Calculated properties

r2SCAN predicts that the ReSi/Si(111) contact has a specific interface energy γ_i of 0.81 J m-2. HSE06 with r2SCAN's spin-orbit shift gives MoTeS/PtTeS bilayer a calculated E_g(PtTeS) of 1.230 eV and a calculated E_g(MoTeS) of 1.490 eV. r2SCAN+rVV10 gives monoclinic ZrSe₃(001) with an α-Co₂Si(101) overlayer (remark: this method failed a lab check: work of separation) an ideal work of separation of 1.65 J m-2. r2SCAN predicts that the ZrRu/SiGe(110) contact has a specific interface energy γ_i of 0.75 J m-2. r2SCAN predicts that the TiNi₃/Ga₂AsSb(001) contact has a specific interface energy γ_i of 1.16 J m-2. HSE06 gives interfacial phosphorus impurity on silicon lattice sites, NiSi(001) on Si(001) (impurity sheet density 1.12×10¹⁴ cm⁻²) (remark: the contact is strongly strained; the reference site may not be converged; an idealized interface; the same calculation in r2SCAN failed its lab check) a ΔE_seg (bulk Si → interface) of -0.98 eV, an interface segregation energy with respect to a bulk-like site in NiSi of -0.96 eV and an impurity energy in bulk NiSi relative to bulk silicon of -0.01 eV. r2SCAN+rVV10 gives tetragonal Cu₂ZnGeSe₄(101) with a hexagonal Ta₃AlC₂(0001) overlayer a minimum interfacial distance of 2.55 Å and an interface dipole Δ of 0.32 eV. a dielectric-dependent hybrid with spin–orbit coupling gives a BiAlO₃/La₀.₅Bi₀.₅Al₀.₂₅Ga₀.₇₅O₃ heterostructure, strained to La₀.₅Bi₀.₅Al₀.₂₅Ga₀.₇₅O₃ (001) a hole barrier from BiAlO₃ into La₀.₅Bi₀.₅Al₀.₂₅Ga₀.₇₅O₃ of 0.243 eV, a calculated E_g(BiAlO₃) of 2.871 eV and a calculated E_g(La₀.₅Bi₀.₅Al₀.₂₅Ga₀.₇₅O₃) of 3.990 eV. r2SCAN+rVV10 with HSE06 band edges gives tetragonal CdGeAs₂(110)/tetragonal AgInSe₂(110) (remark: not checked against measurements) a hole barrier from CdGeAs₂ into AgInSe₂ of 0.52 eV and an electron barrier from AgInSe₂ into CdGeAs₂ of 0.09 eV. r2SCAN with HSE06 band edges gives a crystalline Ta₃TiN₄ gate electrode on a-ZrO₂ (remark: a learned potential made the glass; doubtful) a p-SBH of 3.383 eV. r2SCAN+rVV10 gives tetragonal Sr₂ZnN₂(001) with a tetragonal TaO₂(110) overlayer a minimum interfacial distance of 2.55 Å and an interface dipole Δ of 2.87 eV. r2SCAN+rVV10 predicts that a film of Pd(001) on W-terminated WC(0001) has an ideal work of separation of 5.52 J m-2, a min(W_sep, 2γ_metal) of 4.20 J m-2, an equilibrium wetting angle θ_eq of 0 degrees and a metal–substrate distance of 2.09 Å. r2SCAN with HSE06 band edges gives a largely disordered Ti₃Sc gate electrode on a-HfO₂, interfacial oxygen 4.5 nm⁻² (remark: a learned potential made the glass; doubtful) a p-SBH of 4.578 eV. r2SCAN predicts that the Ti₃Ga/InP(110) contact has a specific interface energy γ_i of -0.17 J m-2. r2SCAN with hybrid band edges predicts that the a-Si₀.₉Hf₀.₁O₂/4H-SiC insulator-semiconductor interface (remark: a learned potential made the glass) has a valence band discontinuity (barrier for holes from 4H-SiC into Si₀.₉Hf₀.₁O₂) of 3.565 eV. r2SCAN+rVV10 predicts that a film of Ti(0001) on β-gallia-type Ga₂O₃(100) (remark: the interface didn't stay intact) has a metal–substrate distance of 0.78 Å.